Calculated properties

O diffusion along the Σ3 (110) twist grain boundary in bcc Mo
functional: DFT-r2SCAN
remark: this method missed its lab check
barrier to interstitial diffusion of O along [11̄2]: 0.97 eV
barrier to interstitial diffusion of O along [11̄1̄]: 1.05 eV

migration of O atoms through the bulk rhodium lattice
functional: DFT-PBEsol
remark: the same calculation in r2SCAN missed its lab check
migration barrier of the interstitial O: 1.48 eV